DFT results

With r2SCAN+rVV10 on rescaled r2SCAN geometries, we obtain for the bound F–vacancy pair, with the vacancy on the Ti site, in titanium carbide (Fm-3m) (remark: not checked against measurements; the lone vacancy reconstructs, with host C displaced off the lattice sites) a common logarithm of the vacancy content per matrix atom that puts half of the F in F–vacancy complexes at 100 °C of -54.2, a common logarithm of the vacancy content per matrix atom that puts half of the F in F–vacancy complexes at 400 °C of -29.9 and a common logarithm of the vacancy content per matrix atom that puts half of the F in F–vacancy complexes at 800 °C of -18.6.